According to GAM, a (110)-oriented surface of Fe3 Mn1 (P4/mmm) (5.9 Å thin film) has a density of states within about 0.2 eV of the Fermi level of 1.054 states/eV per atom, a spin polarisation near the Fermi level of -67.42 % and a largest spin moment on one atom of 3.429 μB.
According to r2SCAN+rVV10, a (110)-oriented surface of Co2 Fe5 Ni1 Pt2 (P4mm) (5.7 Å thin film) has a largest spin moment on one atom of 3.446 μB.
At the hybrid DFT (HSE06) level, a neutral niobium-on-titanium antisite defect (Nb_Ti) (site 2 of 3) in C6 Nb1 Ti5 (P2/m) (24 atoms/cell) shows a density of states within about 0.4 eV of the Fermi level of 0.185 states/eV per atom.
At the PET-OMat-S (machine-learned potential) level, a neutral cobalt-on-aluminum antisite defect (Co_Al) (next to 6 Al, 4 Co, 2 Ni and 2 Rh) in Al6 Co2 Ni3 Rh1 (Amm2) (24-atom supercell, referenced to the pure elements) shows a formation energy of 1.7 eV.
At the DFT-PBEsol level, a (11-20)-cut slab of Co1 In2 Ni1 Sb2 (film thickness ~9 Å, {110}-oriented with respect to the parent cubic axes, Ag in place of the outermost Co) shows a density of states within about 0.2 eV of the Fermi level of 0.362 states/eV per atom.
At the hybrid DFT (HSE06) level, the (10-10) surface of IrCo5 (P-62m) (11.3 Å film) (remark: doubtful: it includes the strain energy of another functional's geometry) shows a surface energy of 0.9 J/m2.
According to r2SCAN+rVV10, Pb3SnS4 (R-3m) has a calculated widest gap near the Fermi level of 0.329 eV and a calculated gap between filled and empty levels of 0.329 eV.
At the DFT-PBEsol level, a gold atom occupying a platinum lattice site (Au_Pt) (next to 6 Fe, 6 Mn, 1 Pd and 1 Pt) in Fe6 Mn3 Pd1 Pt2 (Pmm2) (1 out of 4) shows a density of states within about 0.4 eV of the Fermi level of 1.004 states/eV per atom, a spin polarisation near the Fermi level of -6.30 %, a net spin moment of the cell of 52.61 μB and a largest spin moment on one atom of 3.421 μB.
According to DFT (LDA), a (010)-oriented surface of ordered InP0.2As0.6Sb0.2 (Imm2) (8.7 Å thin film) has an ionization energy of 4.9 eV.
According to DFT-PBEsol, a neutral P-on-Fe antisite in hexagonal MnFeP (P-62m) (27-atom cell, from the pure elements) has a formation energy of 1.9 eV.
At the DFT (r2SCAN) level, a (110)-oriented surface of Au1 Pt3 Zn2 (P4/mmm) (10.1 Å thin film) (remark: doubtful) shows a density of states within about 0.2 eV of the Fermi level of 0.304 states/eV per atom.
At the DFT (r2SCAN) level, a (100)-oriented surface of B1 Ga2 N2 P1 (Imm2) (8.0 Å thin film) shows a calculated smallest direct gap of 1.790 eV.
At the hybrid DFT (HSE06) level, a gallium atom occupying a boron lattice site (Ga_B) (next to 1 As and 3 P) in Al3 As2 B3 P4 (Cm) (1 out of 6) shows a substitution energy of -1.3 eV.
According to BLYP, a (010)-oriented surface of Ag2 As1 Se3 (Imm2) (6.0 Å thin film) (remark: doubtful) has a density of states within about 0.2 eV of the Fermi level of 0.487 states/eV per atom.
According to DFT-PBEsol, ordered CdAl0.5In1.5O4 (R-3m) (remark: doubtful) has a mean electronic relative permittivity of 4.762 and a long-wavelength refractive index (mean over directions) of 2.182.
According to HSEsol, VAlF5 (Immm) has a largest spin moment on one atom of 2.416 μB.
At the DFT (r2SCAN) level, a (111)-oriented surface of C1 Sb2 Ti6 (Fm-3m) (4.8 Å thin film) shows a work function of 4.1 eV.
At the PET-OMat-S (machine-learned potential) level, C4 N6 Nb2 Sn1 Zr7 (Cm) (pair arrangement: intermediate) shows an interaction energy of the pair (negative for attraction) of 0.047 eV.
At the rev-vdW-DF2 level, the (10-11) surface of Sr4S3 (R-3m) (10.9 Å film) shows a work function of 3.5 eV.
According to hybrid DFT (HSE06), a (100)-oriented surface of ordered InP0.25As0.75 (Pmn2_1) (10.7 Å thin film) has a mean distance to the nearest neighbour of 2.593 Å, a distance between the film's outermost nuclei of 9.160 Å and a shortest distance between two atoms of 2.512 Å.
At the OFR2 level, a gold atom occupying a palladium lattice site (Au_Pd) in Ge1 Ni1 Pd1 (P4/nmm) (doped with 12.5% gold) shows a density of states within about 0.4 eV of the Fermi level of 0.310 states/eV per atom.
At the PET-MAD-S 1.6 (machine-learned potential) level, La2STe2 (Cmc21) shows a volume of 34 Å³/atom.
At the PBEsol+U+SOC level, Eu1 O4 V1 (I4_1/a) shows a largest spin moment on one atom of 5.870 μB and a largest orbital moment on one atom, in size of 1.602 μB.
At the DFT (r2SCAN) level, a (001)-oriented surface of Cu1 Ni1 Te1 (P4/nmm) (5.8 Å thin film) (remark: doubtful: the k-mesh, or the interpolation on it, may be too coarse) shows a density of states within about 0.2 eV of the Fermi level of 0.849 states/eV per atom.
At the DFT (r2SCAN) level, Au12 Cu1 In3 (Amm2) shows a lattice constant a of 4.714 Å, a lattice constant b of 11.58 Å and a lattice constant c of 10.46 Å.
At the HISS level, Mo4 V1 (C2/m) shows a calculated band gap of 0.0 eV.
At the hybrid DFT (HSE06) level, a (10-10)-oriented surface of Al1 Ca2 Zn3 (P6_3/mmc) (9.6 Å thin film) shows a work function of 2.8 eV.
At the DFT (r2SCAN) level, Al1 C2 Ge1 Nb4 (P-6m2) shows a lattice constant a of 3.174 Å and a lattice constant c of 13.26 Å.
According to DFT-PBEsol, Ge1 O4 Ti1 (I4_1/a) has a formation energy of -2.3 eV/atom.
According to hybrid DFT (HSE06), a chlorine atom occupying a sulfur lattice site (Cl_S) in ordered Mg0.25Cd0.75S0.5Se0.5 (Fmm2) (1 out of 8) has a calculated widest gap near the Fermi level of 2.054 eV and a calculated gap between filled and empty levels of 0.000 eV.
According to DFT (r2SCAN), a neutral Ni vacancy (site 2 of 3) in Fe4PdNi5 (Pmmm) (40-atom cell) has a density of states within about 0.4 eV of the Fermi level of 0.680 states/eV per atom, a spin polarisation near the Fermi level of -58.60 %, a net spin moment of the cell of 61.3 μB and a largest spin moment on one atom of 3.125 μB.
According to hybrid DFT (HSE06), Lu1 Si1 (P2_1/m) has an elastic Debye temperature of 360.9 K.